substrate-free film of 12 cation layers cut parallel to (100) from crystalline GeO2 of the α-PbO2 structure type (Pbcn), indices based on a 4.3 × 5.3 × 4.8 Å unit cell, bare surfaces by r²SCAN+rVV10 (remark: the same calculation in HSE06 missed its lab check; the k-mesh can miss a band edge) → ionisation energy (from the bulk band edge, mean of both faces) 9.25 eV
6-cation-layer rutile (P42/mnm) SnO2(100) slab in vacuum, 2×1 cell, on both faces each of 2 O replaced by 2 F, 30 Å² cell by one-shot HSE06 on r²SCAN+rVV10 orbitals and geometries (remark: not checked against measurements; the k-mesh can miss a band edge) → ionisation energy (mean of both faces) 10.78 eV, electron affinity (mean of both faces) 7.45 eV, theoretical band gap (counting any surface states) 3.32 eV
M-phase (P21/c) Hf0.5Zr0.5O2 (001) film with 6 layers of metal ions and vacuum on both sides, Hf and Zr in alternate planes, 2×1 cell, bare, doped with 1 Ti for Hf per 53 Å² cell, dopants in the middle layers by r²SCAN+rVV10 (remark: not checked against measurements; the k-mesh can miss a band edge) → ionisation energy (face with the higher vacuum level before doping) 7.88 eV, ionisation energy (face with the lower vacuum level before doping) 7.33 eV, electron affinity (face with the higher vacuum level before doping) 4.64 eV, electron affinity (face with the lower vacuum level before doping) 4.10 eV, theoretical band gap (counting any surface states) 3.23 eV
free-standing (211) slab of antipolar orthorhombic (Pbca) Hf0.5Zr0.5O2 with 5 cation layers, indexing cell 10.0 × 5.2 × 5.1 Å, alternate-plane Hf/Zr order, substitution per face: 4 NH for O per 90 Å² by one-shot HSE06 on r²SCAN+rVV10 orbitals and geometries (remark: this method missed its lab check; sensitive to the arrangement of H; the k-mesh can miss a band edge) → ionisation energy (from the bulk band edge, face with the higher vacuum level) 7.35 eV, ionisation energy (from the bulk band edge, face with the lower vacuum level) 7.30 eV
substrate-free film of 6 cation layers cut parallel to (10-10) from a wurtzite-type AlN crystal (P63mc), 3×2 cell, bare, 1 In_Al per 92 Å² cell, dopants in the outermost cation layer by one-shot HSE06 on r²SCAN+rVV10 orbitals and geometries (remark: not checked against measurements; the k-mesh can miss a band edge) → ionisation energy (face near the dopants) 6.29 eV, ionisation energy (far face) 6.46 eV, electron affinity (face near the dopants) 3.25 eV, electron affinity (far face) 3.42 eV, theoretical band gap (counting any surface states) 3.04 eV
a free-standing (001) film of 6 cation layers cut from monoclinic (P21/c) Hf0.5Zr0.5O2, Hf and Zr in alternate planes, 2×1 cell, bare, doped with 2 Sc for Hf and 1 O vacancy per 53 Å² cell, dopants in the second cation layer at the face with the lower vacuum level before doping by one-shot HSE06 on r²SCAN+rVV10 orbitals and geometries (remark: not checked against measurements; the k-mesh can miss a band edge) → ionisation energy (face with the higher vacuum level before doping) 8.88 eV, ionisation energy (face with the lower vacuum level before doping) 8.83 eV, electron affinity (face with the higher vacuum level before doping) 3.84 eV, electron affinity (face with the lower vacuum level before doping) 3.80 eV, theoretical band gap (counting any surface states) 5.03 eV
free-standing (210) slab of antipolar orthorhombic (Pbca) ZrO2 with 12 cation layers, indices based on a 10.1 × 5.3 × 5.1 Å unit cell, bare surfaces by one-shot HSE06 on r²SCAN+rVV10 orbitals and geometries (remark: not checked against measurements; the k-mesh can miss a band edge) → ionisation energy (mean of both faces) 6.63 eV, electron affinity (mean of both faces) 1.45 eV, theoretical band gap (counting any surface states) 5.18 eV
a free-standing (0001) film of 7 cation layers cut from wurtzite (P63mc) ZnO, 2×2 cell, with 2 × (OH⁻ added on the positive face and H⁺ added on the negative face), doped with 1 In for Zn and 1 N for O per 36 Å² cell, dopants in the middle layers by r²SCAN+rVV10 (remark: not checked against measurements; sensitive to the arrangement of H; the k-mesh can miss a band edge) → ionisation energy (polarization's positive face) 3.63 eV, ionisation energy (polarization's negative face) 4.49 eV, electron affinity (polarization's positive face) 2.85 eV, electron affinity (polarization's negative face) 3.71 eV, theoretical band gap (counting any surface states) 0.78 eV
free-standing (001) slab of antipolar orthorhombic (Pbca) ZrO2 with 6 cation layers, hkl with respect to a = 10.1 Å, b = 5.3 Å, c = 5.1 Å, bare surfaces, 1 Al on Zr sites and 1 interstitial H per 53 Å² supercell, dopants in cation layer 2 from the surface by r²SCAN+rVV10 (remark: not checked against measurements; includes a lasting rearrangement of the host; the k-mesh can miss a band edge) → ionisation energy (face near the dopants) 7.99 eV, ionisation energy (far face) 6.78 eV, electron affinity (face near the dopants) 4.31 eV, electron affinity (far face) 3.11 eV, theoretical band gap (counting any surface states) 3.68 eV
free-standing rs-GaN(100) (bulk space group Fm-3m, thickness of 8 cation layers), double-sided adsorption, 3 H2O per side per (2×2) cell of 36 Å² by one-shot HSE06 on r²SCAN+rVV10 orbitals and geometries (remark: not checked against measurements; it may have no barrier to the lower form; sensitive to the arrangement of H; only metastable; the k-mesh can miss a band edge) → ionisation energy (mean of both faces) 5.29 eV, electron affinity (mean of both faces) 3.11 eV, theoretical band gap (counting any surface states) 2.18 eV
isolated slab with 6 metal-atom layers built from bulk P42/nmc Hf0.5Zr0.5O2 in the (101) orientation, indexed on a 3.6 × 3.6 × 5.2 Å cell, Hf and Zr in alternate planes, bare, doped with 1 La for Hf and 1 F for O per 45 Å² cell, dopants in the second cation layer by r²SCAN+rVV10 (remark: not checked against measurements; includes a move of the F to the surface; the k-mesh can miss a band edge) → ionisation energy (face near the dopants) 6.98 eV, ionisation energy (far face) 7.15 eV, electron affinity (face near the dopants) 2.73 eV, electron affinity (far face) 2.90 eV, theoretical band gap (counting any surface states) 4.25 eV
Pca2_1 Hf0.5Zr0.5O2 (111) slab in vacuum (6 cation layers), polar axis c, Hf and Zr in alternate planes, with 1 × (OH⁻ added on the positive face and H⁺ added on the negative face), doped with 1 Si for Hf per 45 Å² cell, dopants in the outermost cation layer at the polarization's positive face by one-shot HSE06 on r²SCAN+rVV10 orbitals and geometries (remark: not checked against measurements; sensitive to the arrangement of H; the k-mesh can miss a band edge) → ionisation energy (polarization's positive face) 7.39 eV, ionisation energy (polarization's negative face) 7.03 eV, electron affinity (polarization's positive face) 1.81 eV, electron affinity (polarization's negative face) 1.45 eV, theoretical band gap (counting any surface states) 5.59 eV
M-phase (P21/c) ZrO2 (-111) film with 6 layers of metal ions and vacuum on both sides, 2 H2O adsorbed per face, 1 Sr for Zr and 1 O vacancy per 44 Å² cell, dopants in the middle layers by r²SCAN+rVV10 (remark: not checked against measurements; sensitive to the arrangement of H; the k-mesh can miss a band edge) → ionisation energy (face with the higher vacuum level) 6.65 eV, ionisation energy (face with the lower vacuum level) 6.60 eV, electron affinity (face with the higher vacuum level) 2.65 eV, electron affinity (face with the lower vacuum level) 2.59 eV, theoretical band gap (counting any surface states) 4.00 eV
Pca2_1 HfO2 (100) slab in vacuum (6 cation layers), c is the polar axis, 1×2 cell, bare, 1 Ba substituting Hf plus 1 missing O per 51 Å² cell, in the film's middle layers by one-shot HSE06 on r²SCAN+rVV10 orbitals and geometries (remark: not checked against measurements; the k-mesh can miss a band edge) → ionisation energy (face with the higher vacuum level) 8.44 eV, ionisation energy (face with the lower vacuum level) 7.49 eV, electron affinity (face with the higher vacuum level) 3.75 eV, electron affinity (face with the lower vacuum level) 2.80 eV, theoretical band gap (counting any surface states) 4.69 eV
a free-standing (001) film of 6 cation layers cut from polar orthorhombic (Pca21) Hf0.5Zr0.5O2, polar axis c, Hf and Zr in alternate planes, 1×2 cell, with 2 × (OH⁻ added on the positive face and H⁺ added on the negative face), doped with 2 Nd for Hf and 1 O vacancy per 53 Å² cell, dopants in the middle layers by one-shot HSE06 on r²SCAN+rVV10 orbitals and geometries (remark: not checked against measurements; the doped film is only metastable; sensitive to the arrangement of H; the k-mesh can miss a band edge; 4f levels left out) → ionisation energy (polarization's positive face) 7.55 eV, ionisation energy (polarization's negative face) 7.75 eV, electron affinity (polarization's positive face) 2.21 eV, electron affinity (polarization's negative face) 2.42 eV, theoretical band gap (counting any surface states) 5.34 eV
M-phase (P21/c) ZrO2 (001) film with 6 layers of metal ions and vacuum on both sides, 2×1 lateral cell (54 Å²), no adsorbates, 2 substitutional Sc at Zr sites and 1 V_O, dopants in the subsurface cation layer by one-shot HSE06 on r²SCAN+rVV10 orbitals and geometries (remark: not checked against measurements; includes a move of the O vacancy to the surface; the k-mesh can miss a band edge) → ionisation energy (face near the dopants) 7.50 eV, ionisation energy (far face) 8.85 eV, electron affinity (face near the dopants) 2.29 eV, electron affinity (far face) 3.65 eV, theoretical band gap (counting any surface states) 5.20 eV
6-cation-layer rutile (P42/mnm) TiO2(110) slab in vacuum, 2×1 lateral cell (38 Å²), no adsorbates, 1 substitutional Mg at Ti sites and 1 V_O, dopants in the subsurface cation layer by r²SCAN+rVV10 (remark: not checked against measurements; the k-mesh can miss a band edge) → ionisation energy (face near the dopants) 6.83 eV, ionisation energy (far face) 7.59 eV, electron affinity (face near the dopants) 4.69 eV, electron affinity (far face) 5.45 eV, theoretical band gap (counting any surface states) 2.14 eV
isolated slab with 6 metal-atom layers built from bulk P42/nmc HfO2 in the (001) orientation, indexing cell 3.6 Å × 3.6 Å × 5.2 Å, HCl uptake of 1 per 25 Å² per side by one-shot HSE06 on r²SCAN+rVV10 orbitals and geometries (remark: not checked against measurements; the film left that phase as it relaxed, and what it became depends on the search; sensitive to the arrangement of H; the k-mesh can miss a band edge) → ionisation energy (mean of both faces) 8.47 eV, electron affinity (mean of both faces) 3.15 eV
a free-standing (110) film of 6 cation layers cut from rutile (P42/mnm) TiO2, 2×1 cell, bare, doped with 1 La for Ti and 1 interstitial H per 38 Å² cell, dopants in the second cation layer by r²SCAN+rVV10 (remark: not checked against measurements; the k-mesh can miss a band edge) → ionisation energy (face near the dopants) 8.04 eV, ionisation energy (far face) 7.56 eV, electron affinity (face near the dopants) 5.73 eV, electron affinity (far face) 5.26 eV, theoretical band gap (counting any surface states) 2.31 eV
Pca2_1 ZrO2 (010) slab in vacuum (6 cation layers), c as the polar axis, adsorbate-free 2×1 supercell of area 54 Å² containing 2 Gd_Zr and 1 V_O, dopants in the first cation layer from the surface by r²SCAN+rVV10 (remark: not checked against measurements; the k-mesh can miss a band edge; 4f levels left out) → ionisation energy (face near the dopants) 6.36 eV, ionisation energy (far face) 7.99 eV, electron affinity (face near the dopants) 2.52 eV, electron affinity (far face) 4.15 eV, theoretical band gap (counting any surface states) 3.84 eV
isolated slab with 6 metal-atom layers built from bulk P42/nmc ZrO2 in the (101) orientation, orientation indexed to a 3.6 × 3.6 × 5.2 Å cell, clean slab, 1 substitutional Ce at Zr sites in each 45 Å² lateral cell, dopants in the middle of the slab by r²SCAN+rVV10 (remark: not checked against measurements; the k-mesh can miss a band edge) → ionisation energy (mean of both faces) 7.14 eV, electron affinity (mean of both faces) 5.00 eV, theoretical band gap (counting any surface states) 2.14 eV
a free-standing (101) film of 6 cation layers cut from anatase (I41/amd) TiO2, 2×1 cell, bare, doped with 1 N for O and 1 F for O per 39 Å² cell, dopants in the second cation layer by one-shot HSE06 on r²SCAN+rVV10 orbitals and geometries (remark: not checked against measurements; the k-mesh can miss a band edge) → ionisation energy (face near the dopants) 7.59 eV, ionisation energy (far face) 7.78 eV
freestanding (110)-oriented cubic fluorite CeO2 (Fm-3m) film 8 cation layers thick, 1 × 3 O removed and 1 × 2 N added per 42 Å² of each surface by HSE06 on r²SCAN+rVV10 geometries (remark: not checked against measurements; the k-mesh can miss a band edge) → ionisation energy (mean of both faces) 4.77 eV, electron affinity (mean of both faces) 1.89 eV, theoretical band gap (counting any surface states) 2.88 eV
freestanding (111)-oriented cubic fluorite CeO2 (Fm-3m) film 6 cation layers thick, 1 × 2 lateral supercell, no passivation, Gd_Ce ×2 and V_O ×1 per 102 Å² cell, dopants in the mid-slab layers by one-shot HSE06 on r²SCAN+rVV10 orbitals and geometries (remark: not checked against measurements; the k-mesh can miss a band edge; 4f levels left out) → ionisation energy (face with the higher vacuum level) 7.17 eV, ionisation energy (face with the lower vacuum level) 7.06 eV